DFT results

Within r2SCAN shifted to the HSE06 gap, LiMg(SO4)F [P-1] is found to have a real part of the refractive index at 589 nm with the electric field 34° off the b axis of 1.54, a refractive index n for 589 nm light polarised normal to (001) of 1.54 and an index of refraction at 26° to the a-axis for a wavelength of 589 nm of 1.55.
NaAtBr2 [R-3m] was studied in r2SCAN shifted to the HSE06 gap + SOC, where its refractive index perpendicular to the c axis at 589 nm equals 1.77 and its c-axis refractive index at 589 nm equals 2.63.
Cs3TlCa2Cl9 [P-3m1] was studied in r2SCAN+rVV10 shifted to the HSE06 gap, where its refractive index perpendicular to the c axis at 589 nm equals 1.79 and its c-axis refractive index at 589 nm equals 1.81.
Within r2SCAN shifted to the HSE06 gap, NaLi2NpCl6 [R3] is found to have a refractive index perpendicular to the c axis at 589 nm of 1.70 and a c-axis refractive index at 589 nm of 1.71.
LuWO4Cl [C2/m] was studied in r2SCAN shifted to the HSE06 gap, where its n (E ∥ b, λ = 589 nm) equals 1.90, its index of refraction at 589 nm for light polarized 11° from the c-axis equals 1.98 and its index of refraction at 29° to the a-axis for a wavelength of 589 nm equals 1.99.
K5CuPoO2 [P4/mmm] was studied in r2SCAN shifted to the HSE06 gap + SOC, where its refractive index perpendicular to the c axis at 589 nm equals 1.93 and its c-axis refractive index at 589 nm equals 2.02.
Within r2SCAN shifted to the HSE06 gap, ordered Ba0.8Ca0.2H2 [R-3m] is found to have a refractive index perpendicular to the c axis at 589 nm of 1.90 and a c-axis refractive index at 589 nm of 1.91.
C13H18N8 [P-1] was studied in r2SCAN+rVV10 shifted to the HSE06 gap, where its index of refraction at 589 nm for light polarized 27° from the c-axis equals 1.62, its index of refraction at 23° to the a-axis for a wavelength of 589 nm equals 1.77 and its real part of the refractive index at 589 nm with the electric field 28° off the b axis equals 1.94.
CsZn2In2F7 [R32] was studied in r2SCAN shifted to the HSE06 gap, where its refractive index perpendicular to the c axis at 589 nm equals 2.00 and its c-axis refractive index at 589 nm equals 1.70.
Within r2SCAN shifted to the HSE06 gap, K6U2Mo4O21 [P-1] is found to have a real part of the refractive index at 589 nm with the electric field 23° off the b axis of 1.80, an index of refraction at 15° to the a-axis for a wavelength of 589 nm of 1.83 and an index of refraction at 589 nm for light polarized 36° from the c-axis of 1.85.
Within r2SCAN shifted to the HSE06 gap, BaCaCuF6 [Imma] is found to have a refractive index na at 589 nm of 1.50, a n (E ∥ b, λ = 589 nm) of 1.45 and a c-axis refractive index at 589 nm of 1.50.
Within r2SCAN shifted to the HSE06 gap, NaP3O8 [C2/m] is found to have an index of refraction at 18° to the a-axis for a wavelength of 589 nm of 1.61, a n (E ∥ b, λ = 589 nm) of 1.62 and an index of refraction at 589 nm for light polarized 15° from the c-axis of 1.65.
C7H4CoO2S [C2/c] was studied in r2SCAN+rVV10 shifted to the HSE06 gap, where its c-axis refractive index at 589 nm equals 1.90, its n (E ∥ b, λ = 589 nm) equals 1.95 and its refractive index at 589 nm normal to the bc plane equals 2.07.
LiSbOS [Pca2_1] was studied in r2SCAN+rVV10 shifted to the HSE06 gap, where its refractive index na at 589 nm equals 3.03, its n (E ∥ b, λ = 589 nm) equals 2.13 and its c-axis refractive index at 589 nm equals 3.53.
Within r2SCAN shifted to the HSE06 gap, K2CuF8 [C2/m] is found to have a refractive index at 589 nm nearly parallel to a* of 1.68, a n (E ∥ b, λ = 589 nm) of 1.69 and an index of refraction at 589 nm for light polarized 9° from the c-axis of 1.76.
Within r2SCAN shifted to the HSE06 gap, BeAl2B28 [P1] is found to have a real part of the refractive index at 589 nm with the electric field 47° off the b axis of 3.15, an index of refraction at 589 nm for light polarized 33° from the c-axis of 3.16 and an index of refraction at 35° to the a-axis for a wavelength of 589 nm of 3.25.
Within r2SCAN+rVV10 shifted to the HSE06 gap, Cd(H2PO3)2·H2O [P-1] is found to have a n(589 nm, E nearly ⊥ ac) of 1.59, an index of refraction at 589 nm for light polarized 42° from the c-axis of 1.61 and an index of refraction at 23° to the a-axis for a wavelength of 589 nm of 1.65.
Within r2SCAN shifted to the HSE06 gap, K3Np2O5F2 [I4/mmm] is found to have a refractive index perpendicular to the c axis at 589 nm of 2.10 and a c-axis refractive index at 589 nm of 1.82.
Within r2SCAN+rVV10 shifted to the HSE06 gap, C22H30N4O12Zn3 [P-1] is found to have an index of refraction at 589 nm for light polarized 12° from the c-axis of 1.56, a real part of the refractive index at 589 nm with the electric field 32° off the b axis of 1.70 and a refractive index at 589 nm nearly parallel to a* of 2.08.
ZnGaCrO4 [Imma] was studied in r2SCAN+U shifted to the HSE06 gap, where its refractive index na at 589 nm equals 2.00, its n (E ∥ b, λ = 589 nm) equals 2.03 and its c-axis refractive index at 589 nm equals 2.02.
Within r2SCAN+U+rVV10 shifted to the HSE06 gap, KCoScBr6 [C2] is found to have a c-axis refractive index at 589 nm of 1.88, a n (E ∥ b, λ = 589 nm) of 1.92 and a refractive index na at 589 nm of 1.92.
Within r2SCAN+rVV10 shifted to the HSE06 gap, LiTl2AgSe2 [Ibam] is found to have a refractive index na at 589 nm of 4.46, a n (E ∥ b, λ = 589 nm) of 4.08 and a c-axis refractive index at 589 nm of 4.18.
Within r2SCAN+rVV10 shifted to the HSE06 gap, La2HgS4 [C2/m] is found to have an index of refraction at 60° to the a-axis for a wavelength of 589 nm of 2.39, a n (E ∥ b, λ = 589 nm) of 2.41 and an index of refraction at 589 nm for light polarized 29° from the c-axis of 2.73.
Ba5In4Sb6 [Pmmn] was studied in r2SCAN+rVV10 shifted to the HSE06 gap, where its refractive index na at 589 nm equals 4.52, its n (E ∥ b, λ = 589 nm) equals 3.51 and its c-axis refractive index at 589 nm equals 4.61.
Within r2SCAN+U shifted to the HSE06 gap, La4NiO8 [Cmmm] is found to have a refractive index na at 589 nm of 2.45, a n (E ∥ b, λ = 589 nm) of 2.68 and a c-axis refractive index at 589 nm of 2.42.
TlLaIn2Cl6 [R3] was studied in r2SCAN+rVV10 shifted to the HSE06 gap, where its refractive index perpendicular to the c axis at 589 nm equals 2.08 and its c-axis refractive index at 589 nm equals 2.15.
K4BeBi2 [R-3m] was studied in r2SCAN+rVV10 shifted to the HSE06 gap, where its refractive index perpendicular to the c axis at 589 nm equals 2.64 and its c-axis refractive index at 589 nm equals 3.80.
Within r2SCAN+rVV10 shifted to the HSE06 gap, K2InNpBr8 [P2/m] is found to have an index of refraction at 27° to the a-axis for a wavelength of 589 nm of 1.78, an index of refraction at 589 nm for light polarized 29° from the c-axis of 1.88 and a n (E ∥ b, λ = 589 nm) of 1.93.
SrZnOSe [P6_3mc] was studied in r2SCAN shifted to the HSE06 gap, where its refractive index perpendicular to the c axis at 589 nm equals 2.33 and its c-axis refractive index at 589 nm equals 2.12.
BiIrS [Pca2_1] was studied in r2SCAN shifted to the HSE06 gap, where its refractive index na at 589 nm equals 5.26, its n (E ∥ b, λ = 589 nm) equals 5.42 and its c-axis refractive index at 589 nm equals 5.06.
Cs3ReO5 [Cmcm] was studied in r2SCAN shifted to the HSE06 gap, where its refractive index na at 589 nm equals 2.05, its n (E ∥ b, λ = 589 nm) equals 1.85 and its c-axis refractive index at 589 nm equals 1.88.
Within r2SCAN shifted to the HSE06 gap, TbP5O14 [P2_1/c] is found to have an index of refraction at 589 nm for light polarized 26° from the c-axis of 1.61, an index of refraction at 26° to the a-axis for a wavelength of 589 nm of 1.62 and a n (E ∥ b, λ = 589 nm) of 1.64.